PET-OMat-S (machine-learned potential) run on Ge7Sb (R3m, no. 160) (remark: doubtful: the cell and its end members may not have kept one structure) finished: energy of mixing from Sb and Ge in the R-3m structure = 11.87 meV/atom
DFT-HSE06 run on Ge5Sb3 (Pm-3m, no. 221) (remark: doubtful: the cell and its end members may not have kept one structure) finished: energy of mixing from Sb and Ge in the R-3m structure = 86.58 meV/atom